Calculated properties

zero-bias junction of w-Al₀.₆₇Sc₀.₃₃N(0001) with Ti-terminated TiN(111) on both sides, 8 cation planes thick, ordered alloy with zigzag chains of the rarer cation, rock-salt TiN strained to fit the film, abrupt single-domain model, with Al in place of all the outermost cations at its top interface, polarized toward the top interface, at the interface that the polarization points away from; r²SCAN+rVV10 (remark: not checked against measurements; the electrode is strained by up to 5.6%); density of atomic contacts across the interface between film-side Sc and electrode-side Ti: 14.5 per nm²; minimum Sc(film)–Ti(electrode) interatomic distance d_min: 2.69 Å; average Sc–Ti contact length (Sc in the film, Ti in the electrode): 3.18 Å